At the r2SCAN + SOC level, Ta2FeCo9 in P4/mmm shows a μ<sub>orb</sub> of Ta (spins ∥ c) of -0.003 Bohr magnetons, a μ<sub>orb</sub> of Fe (spins ∥ c) of 0.058 Bohr magnetons, a μ<sub>orb</sub> of Ta (spins ∥ a) of -0.007 Bohr magnetons and a μ<sub>orb</sub> of Fe (spins ∥ a) of 0.051 Bohr magnetons.

At the r2SCAN + SOC level, C<sub>10</sub>H<sub>10</sub>Cl<sub>4</sub>MnN<sub>2</sub> in C2/c shows a Mn orbital magnetic moment (spin quantization axis along [1 0 0.30]) of 0.005 Bohr magnetons and a m<sub>orb</sub>(Mn) for M ∥ b of 0.004 Bohr magnetons.

At the r2SCAN + SOC level, MnCo4Zn in C2/m shows a m<sub>orb</sub>(Mn) for M ∥ b of 0.017 Bohr magnetons and a Mn orbital magnetic moment (spin quantization axis along [0.11 0 1]) of 0.018 Bohr magnetons.

According to r2SCAN + SOC, Co<sub>2</sub>ZnGe in P4/mmm has a m<sub>orb</sub>(Co) for M ∥ b of 0.029 Bohr magnetons.